Computed values

With PBEsol on r2SCAN geometries, we obtain for Os migration by the vacancy mechanism in Rh (Fm-3m) (on Rh's site, paired with a vacancy of Rh) (remark: the same calculation in r2SCAN missed its lab check on differences between solutes) an Ea for diffusion, equilibrium cv of 4.92 eV and a diffusion activation energy at constant vacancy concentration of 2.75 eV. Calculations on Pt migration by the vacancy mechanism in RhSi (Pnma) (on Si's site, paired with a vacancy of Si, axes b < a < c, rich limits set by the pure elements or spontaneous vacancies, ignoring other compounds) with optB86b-vdW on r2SCAN geometries (remark: the same calculation in r2SCAN missed its lab check; an upper bound; diffusion in real samples may be far faster) yield an activation energy for diffusion including vacancy formation in the rhodium-rich limit of 1.68 eV and an activation energy for diffusion including vacancy formation in the silicon-rich limit of 3.25 eV. Calculations on Pd diffusion by exchange with a vacancy in tantalum silicide (TaSi₂) (P6₂22, hexagonal) (Si-substitutional, in a pair with V_Si, rich limits at Δμi = 0 or zero vacancy formation energy, whichever is reached first, without other compounds) with DFT (r2SCAN) (remark: this method missed its lab check; diffusion in real samples may be far faster) yield an activation energy for diffusion including vacancy formation in the tantalum-rich limit of 2.11 eV and an activation energy for diffusion including vacancy formation in the silicon-rich limit of 2.80 eV. Calculations on Y diffusion by exchange with a vacancy in vanadium aluminum carbide (V₂AlC) (P6₃/mmc, hexagonal) (substitutional on the Al site, paired with V_Al) with PBEsol on r2SCAN geometries (remark: the same calculation in r2SCAN missed its lab check; an upper bound; diffusion in real samples may be far faster) yield a diffusion activation energy at the equilibrium vacancy concentration, bulk Al reference of 3.41 eV.